First-principles data

- Wulff-shaped particle of tetragonal (P42/nmc) HfO2, Δμ(H2O) = -1.0 eV vs. the isolated molecule at 0 K, from bulk and surface energy terms alone: r²SCAN on r²SCAN+rVV10 geometries (remark: the same calculation in r2SCAN+rVV10 missed its lab check; rough under about 2 nm) equivalent sphere diameter below which it is more stable than the monoclinic (P21/c) phase (at that phase's density) 0.60 nm